Calculated properties

[HSE] Mg2Hf2Pt3 (space group R-3m, no. 166), (10-11) face, thickness t = 7.8 Å (remark: doubtful: it includes the strain energy of another functional's geometry): surface energy per unit area = 1.82 J/m²
[HSE] Ti3Cu4 (space group I4/mmm), W substituting for Ti (10-fold site), 1 in 15 (remark: doubtful): cell spin magnetic moment = 1.332 μ_B